Simulation summary

| Crystal | System | Method | Remark | Si-F distance at the transition state (a bond that the reaction forms) [Å] | N-C distance at the transition state (a bond that the reaction forms) [Å] | Scissile F–C bond length in the transition structure [Å] | Scissile Si–N bond length in the transition structure [Å] | Lower limit on the imaginary-mode frequency νi at the saddle point [cm-1] |
|---|---|---|---|---|---|---|---|---|
| Si₃N₄ (amorphous, surface F: 4.3 nm⁻², surface NH: 4.3 nm⁻²) | etch step (*N)3SiF + CF4(g) → (*N)2SiF2 + *N(CF3) (CF4 breaking the Si-N back bond), cleavage of the 1.73 Å bond of the Si initially coordinated by F at 1.58 Å and N at 1.73, 1.77 and 1.80 Å, cell area 1.16 nm² | r²SCAN+rVV10 | a structure isn't fully relaxed; one patch of a glass that a learned potential made; one site of one small amorphous model; the surface is metastable, as it has a lower form | 1.71 | 2.69 | 2.07 | 1.95 | 234 |